Simulation summary

1. LaPtSb (P63mc): r2SCAN+rVV10 λ_dip (reflectance) 490 nm, dip reflectivity R_dip 38 %
2. C9H25NOPbSi2 (P-1): r2SCAN+rVV10 E above hull 122 meV/atom, cohesive energy (E_coh) 4.08 eV atom⁻¹, crystal density 1.87 g/cm³, formation energy per atom including spin-orbit coupling -0.271 eV atom⁻¹
3. Sr3AgPtO6 (R-3c): DFT (r2SCAN) Ag 4d partial density of states at the Fermi level per eV per Ag atom 0.70, Sr 4d partial density of states at the Fermi level per eV per Sr atom 0.034, Pt 5d partial density of states at the Fermi level per eV per Pt atom 0.73, O 2p partial density of states at the Fermi level per eV per O atom 0.36
4. K8OI3Br3 (R-3m): r2SCAN+rVV10 main component Vzz of the EFG tensor at O -0.085 ×10²¹ V/m², O-site field-gradient asymmetry parameter 0.00, absolute value of the nuclear quadrupole coupling constant of oxygen 0.053 MHz, max. NQR freq. (O) 0.016 MHz, main component Vzz of the EFG tensor at I 5.17 ×10²¹ V/m², I-site field-gradient asymmetry parameter 0.52
5. ThBr3Cl (C2/m): r2SCAN+rVV10 ⟨V_Bader⟩(Th) 20.8 Å3, ⟨V_Bader⟩(Br) 35.1 Å3, ⟨V_Bader⟩(Cl) 32.2 Å3
6. LiLuSiO4 (Pnma): r2SCAN shifted to the HSE06 gap optical absorption edge at 1 μm⁻¹ (direct transitions only) 7.06 eV, calculated absorption threshold measured from the band-gap energy 0.45 eV, optical absorption edge at 10 μm⁻¹ (direct transitions only) 8.13 eV, 589 nm absorption coefficient due to k-conserving transitions 0.00 per μm, ideal solar cell efficiency η (thickness L = 0.5 μm, direct absorption) 0.0 %
7. CsSCN (Pnma): r2SCAN+rVV10 per-atom electron population of the occupied Cs(5p) states 6.0, centroid of the occupied Cs 5p PDOS (E_VBM = 0) -6.91 eV, per-atom electron population of the occupied C(2p) states 2.2, centroid of the occupied C 2p PDOS (E_VBM = 0) -3.63 eV, per-atom electron population of the occupied N(2p) states 3.7, centroid of the occupied N 2p PDOS (E_VBM = 0) -2.78 eV
8. RaW(PO4)2 (C2/m): r2SCAN+U energy separation to the next valence band of the same spin 0.39 eV
9. TiFe2Ni9 (P4/mmm): DFT (r2SCAN) real dielectric function ε1(633 nm) -10, ε″(633 nm) 37
10. C12H8Cu2N4S3 (P2/c): r2SCAN + SOC valence-band spin splitting 0.00 meV, spin-splitting parameter α of the valence band 0.00 eV Å, conduction-band spin splitting 0.00 meV, conduction-band spin-splitting coefficient α 0.00 eV Å
11. CsPbCl5 (Immm): r2SCAN+rVV10 minimum Pb–Cl interatomic distance 2.48 Å, minimum Cs–Cl interatomic distance 3.61 Å
12. SrVF5 (P21/c): r2SCAN+U elastic constant C11 132 GPa, elastic constant C12 42.7 GPa, elastic constant C13 35.0 GPa, elastic constant C22 110 GPa, elastic constant C23 29.7 GPa, elastic constant C33 127 GPa
13. W3Rh5 (Cmmm): DFT (r2SCAN) minimum W–Rh interatomic distance 2.70 Å, closest Rh–Rh contact distance 2.72 Å
14. Zr2Cr4Ge3C3 (C2/c): DFT (r2SCAN) D(EF) 0.46 per eV per atom
15. Ti3Sn2V(PO4)6 (R3): hybrid DFT (HSE06) calculated bandgap energy 1.63 eV
16. CdZr2TeO8 (Cmmm): DFT (r2SCAN) V/N 12.7 Å3/atom